fluorite-type Sn₂Pt, on the lattice of PtIn2 / PET-OMat-S (machine-learned potential) / lowest optical phonon at the zone centre (negative if imaginary): 127.9 cm⁻¹
AlB₂N₃ (P6₃/mmc, No. 194), at 6 GPa / SevenNet-l3i5+D3(BJ) (machine-learned potential) / lowest optical phonon at the zone centre (negative if imaginary): -441.7 cm⁻¹
2H-Ge, -1.6% biaxial strain in the (10-10) plane / DFT (LDA) (remark: doubtful: the k-mesh, or the interpolation on it, may be too coarse) / lowest optical phonon at the zone centre (negative if imaginary): 42.25 cm⁻¹
ordered InSe₀.₇₅S₀.₂₅ (Pm, No. 6) / PBE+D3(BJ) / lowest optical phonon at the zone centre (negative if imaginary): 39.75 cm⁻¹
tetragonal perovskite TiBaO₃, +1.5% biaxial strain in the (100) plane / SevenNet-0 (machine-learned potential) / lowest optical phonon at the zone centre (negative if imaginary): -185.8 cm⁻¹
ordered SnS₀.₅Se₀.₅ (R3̄m, No. 166), -3% biaxial strain in the (10-10) plane / DFT (LDA) / lowest optical phonon at the zone centre (negative if imaginary): -39.04 cm⁻¹
AlGaIn₂As₄ (P4̄m2, No. 115), on the lattice of In2GaAlSb4 / DFT-PBEsol / lowest optical phonon at the zone centre (negative if imaginary): 48.38 cm⁻¹
ordered Sr₀.₅Ca₀.₅O (R3̄m, No. 166), at 2 GPa / DFT-PBE / lowest optical phonon at the zone centre (negative if imaginary): 135.3 cm⁻¹
ordered Ba₀.₅Sr₀.₅O (R3̄m, No. 166), -4.5% biaxial strain in the (0001) plane / DFT-r2SCAN / lowest optical phonon at the zone centre (negative if imaginary): 78.53 cm⁻¹ / mean electronic relative permittivity: 3.819
WZrSi (P3m1, No. 156) / DFT-PBE / lowest optical phonon at the zone centre (negative if imaginary): 127.6 cm⁻¹
AlInPAs (R3m, No. 160) / MACE-MPA-0 (machine-learned potential) / lowest optical phonon at the zone centre (negative if imaginary): 63.16 cm⁻¹
Bi₂Te₃ (R3̄m, No. 166) / PBE+D3(BJ) / lowest optical phonon at the zone centre (negative if imaginary): 43.09 cm⁻¹